Computed values

At the r²SCAN level, an ordered substitutional alloy with Si occupying 1/8 of the In sites in InP (F-43m, #216) (neutral In7SiP8 cell of symmetry F-43m, in tension along [111], other stresses relaxed) shows a strain energy (at 15% tensile strain) of 135.6 meV/atom, a strain energy (at 15.6% tensile strain) of 145.7 meV/atom, a strain energy (at 16.2% tensile strain) of 156.2 meV/atom, a strain energy (at 17.5% tensile strain) of 177.2 meV/atom, a strain energy (at 20% tensile strain) of 220.3 meV/atom and a strain energy (at 22.5% tensile strain) of 258.7 meV/atom.
At the r²SCAN level, SnO2 (P4_2/mnm, #136) (rutile-type structure, in tension along [110], other stresses relaxed) shows a strain energy (at 1% tensile strain) of 1.3 meV/atom, a strain energy (at 2.5% tensile strain) of 7.9 meV/atom, a strain energy (at 5% tensile strain) of 30.0 meV/atom and a strain energy (at 7.5% tensile strain) of 63.4 meV/atom.
According to r²SCAN, IrO2 (P4_2/mnm, #136) (rutile-type structure, in tension along [001], other stresses relaxed) (remark: run without spin, though a magnetic state lies lower at the highest stress; past the first instability in r2SCAN) has a strain energy (at 15% tensile strain) of 350.5 meV/atom, a strain energy (at 17.5% tensile strain) of 451.4 meV/atom and a strain energy (at 20% tensile strain) of 549.9 meV/atom.
At the r²SCAN level, TiSi2 (Fddd, #70) (C54 structure, axes b < a < c, in hydrostatic tension) shows a strain energy (at 0.8% mean linear strain) of 3.6 meV/atom, a strain energy (at 2% mean linear strain) of 21.5 meV/atom, a strain energy (at 4% mean linear strain) of 80.3 meV/atom, a strain energy (at 6% mean linear strain) of 168.6 meV/atom and a strain energy (at 8% mean linear strain) of 279.9 meV/atom.
At the r²SCAN level, TiAl (P4/mmm, #123) (L10 structure, in compression along [100], other stresses relaxed) (remark: run without spin, though a magnetic state lies lower at the highest stress) shows a strain energy (at 0.8% compressive strain) of 0.4 meV/atom, a strain energy (at 2% compressive strain) of 2.5 meV/atom, a strain energy (at 4% compressive strain) of 9.1 meV/atom, a strain energy (at 6% compressive strain) of 19.7 meV/atom, a strain energy (at 8% compressive strain) of 34.5 meV/atom and a strain energy (at 10% compressive strain) of 53.4 meV/atom.
At the r²SCAN+rVV10 level, Sb2Te3 (R-3m, #166) (tetradymite structure, in shear on (0001) along [2-1-10], other stresses relaxed) shows a strain energy (at 1.4% shear strain) of 0.3 meV/atom, a strain energy (at 2.4% shear strain) of 1.0 meV/atom, a strain energy (at 3% shear strain) of 1.5 meV/atom, a strain energy (at 3.5% shear strain) of 2.0 meV/atom, a strain energy (at 4.4% shear strain) of 2.9 meV/atom and a strain energy (at 5.2% shear strain) of 3.9 meV/atom.
According to r²SCAN, CdSe (F-43m) (in tension along [111], other stresses relaxed) has a strain energy (at 1% tensile strain) of 0.5 meV/atom, a strain energy (at 2.5% tensile strain) of 3.4 meV/atom, a strain energy (at 5% tensile strain) of 13.6 meV/atom, a strain energy (at 7.5% tensile strain) of 30.5 meV/atom, a strain energy (at 10% tensile strain) of 54.1 meV/atom and a strain energy (at 12.5% tensile strain) of 83.5 meV/atom.